- Ca2MgCu3 (P63/mmc): r²SCAN ΔE_f -0.03 eV/atom
- Zn9Co2Y3 (Immm, no. 71): r²SCAN ΔE_f -0.29 eV/atom
- KThBr5 (Cmcm): r2SCAN+rVV10 ΔE_f -1.93 eV/atom
- Co5Al2SiB2 (P4/mbm): r²SCAN ΔE_f -0.42 eV/atom
- half-Heusler RuVSb (F-43m, no. 216): r²SCAN ΔE_f -0.32 eV/atom
- ordered W2.5Mo0.5Al (P-4m2, no. 115): r²SCAN ΔE_f -0.11 eV/atom
- Zr6C3O2N (C2/m, no. 12): r²SCAN ΔE_f -1.83 eV/atom
- GaZn2IrSc4 (R-3m, no. 166): r²SCAN ΔE_f -0.69 eV/atom
- CsAuSe2S (C2/c): r2SCAN+rVV10 ΔE_f -0.55 eV/atom
- BiO2 (I4/m, no. 87): r²SCAN ΔE_f -0.90 eV/atom
- Na3Fr2Br5 (C2/m, no. 12): r2SCAN+rVV10 ΔE_f -1.83 eV/atom
- NiCaNa (P-3m1, no. 164): r²SCAN ΔE_f -0.07 eV/atom
- In3SnSe6 (P21/m): r2SCAN+rVV10 ΔE_f -0.55 eV/atom
- Cs2RbAl3F12 (R-3m): r²SCAN ΔE_f -3.65 eV/atom
- Ni8Mo (I4/mmm, no. 139): r²SCAN ΔE_f 0.00 eV/atom
- V4O3F5 (Cm, no. 8): r2SCAN+U ΔE_f -2.85 eV/atom